- Ag3AlF6 (C2/m): r²SCAN modulus of rigidity (G) 15.3 GPa, E 42.8 GPa, Poisson coefficient 0.40, ρ 5.99 g/cm^3, K 62.1 GPa, universal elastic anisotropy index 3.9
- SrLaCuSe2S (Cmcm): r²SCAN+rVV10 E_hull 30 meV per atom, cohesive energy Ec 5.00 eV/atom, ρ 5.36 g/cm^3